DFT results

crystal; symmetry; system; method; remark; effective mass of electrons [m_0]; experiment
baddeleyite-type titanium(IV) oxide; -; -; GLLB-SC; doubtful; 2.32; TiO2 (anatase, I41/amd): electron mass = 1 m_e (approximate)
I2O5; P21/c; -1.5% biaxial strain in the (010) plane; r2SCAN meta-GGA; -; 0.81; -
In3I2Br; P-6m2; -; revPBE; -; 0.22; -
MgZnSe2; P63mc; -; DFT-LDA; -; 0.13; -